## the reaction CCH2CH2CCCHCHC* → CCHCH2CCCHCHC* + H* on Ru(0001)
optB88-vdW//rev-vdW-DF2 results
remark: not checked against measurements
reaction energy for separately adsorbed reactants and products: -0.07 eV

## the reaction CCCHO* → CHCC* + O* on Mo(111)
RPBE//rev-vdW-DF2 results
remark: not checked against measurements
reaction energy for separately adsorbed reactants and products: -0.79 eV